Computed values

r2SCAN+rVV10 with independent particles and HSE06's gap, at long wavelengths predicts that K2Te3 (Pnma) has a long-wave birefringence by independent particles of 1.556 and a long-wave refractive index by independent particles of 2.93. r2SCAN+U with independent particles and r2SCAN+U's gap, at long wavelengths predicts that CoFe2TcO6 (R3) has a long-wave birefringence by independent particles of 0.058 and a long-wave refractive index by independent particles of 2.71. r2SCAN+U with independent particles and r2SCAN+U's gap, at long wavelengths predicts that FeCrO3 (R3c) has a long-wave birefringence by independent particles of 0.045 and a long-wave refractive index by independent particles of 2.48. When GeS (Pnma) is measured, the refractive index is 3.267 (at 589 nm). r2SCAN+D4 with independent particles and HSE06's gap, at long wavelengths predicts that GeS (C2/m) has a long-wave birefringence by independent particles of 0.236 and a long-wave refractive index by independent particles of 2.71. r2SCAN+U with independent particles and r2SCAN+U's gap, at long wavelengths predicts that delafossite CuFeO2 (R-3m) has a long-wave birefringence by independent particles of 0.132 and a long-wave refractive index by independent particles of 2.83. r2SCAN+U with independent particles and r2SCAN+U's gap, at long wavelengths predicts that DyCuO3 (Pnma) has a long-wave birefringence by independent particles of 0.226 and a long-wave refractive index by independent particles of 3.34. r2SCAN with independent particles and HSE06's gap, at long wavelengths predicts that GaSbHBr (P3m1) has a long-wave birefringence by independent particles of 0.552 and a long-wave refractive index by independent particles of 2.55. r2SCAN+U with independent particles and r2SCAN+U's gap, at long wavelengths predicts that Cr3Rh2O12 (P21/c) has a long-wave birefringence by independent particles of 0.117 and a long-wave refractive index by independent particles of 3.15. r2SCAN with independent particles and HSE06's gap, at long wavelengths gives Ca2AgO3 (Aem2) a long-wave birefringence by independent particles of 1.856 and a long-wave refractive index by independent particles of 3.01. r2SCAN with independent particles and HSE06's gap, at long wavelengths gives Be4Si11H21 (P-1) a long-wave birefringence by independent particles of 0.386 and a long-wave refractive index by independent particles of 2.02. r2SCAN with independent particles and HSE06's gap, at long wavelengths gives YZr2Pt2AuSb4 (I-42d) a long-wave birefringence by independent particles of 0.052 and a long-wave refractive index by independent particles of 5.02. r2SCAN with independent particles and HSE06's gap, at long wavelengths gives W15Te6Se14S10 (P-6) a long-wave birefringence by independent particles of 0.642 and a long-wave refractive index by independent particles of 3.59. r2SCAN+U with independent particles and r2SCAN+U's gap, at long wavelengths gives LaMoO4 (C2/c) a long-wave birefringence by independent particles of 0.100 and a long-wave refractive index by independent particles of 2.29. r2SCAN+U with independent particles and r2SCAN+U's gap, at long wavelengths predicts that La5W2O12 (C2/m) has a long-wave birefringence by independent particles of 0.388 and a long-wave refractive index by independent particles of 2.28. Measurements on Bi12TiO20 (I23) find a refractive index of 2.56. r2SCAN with independent particles and HSE06's gap, at long wavelengths predicts that Bi12TiO20 (I23) has a long-wave birefringence by independent particles of 0.000 and a long-wave refractive index by independent particles of 2.31. r2SCAN with independent particles and HSE06's gap, at long wavelengths predicts that wolframite-type ZnMoO4 has a long-wave birefringence by independent particles of 0.195 and a long-wave refractive index by independent particles of 2.32.